DFT results

At the r2SCAN level, a (100)-oriented surface of Sn3Ga16Zn5SbAs23 [P1] shows a surface energy γ of 0.68 J/m2.
At the r2SCAN level, a (10-10)-oriented surface of PdBa [P63/mmc] shows a surface energy γ of 0.55 J/m2.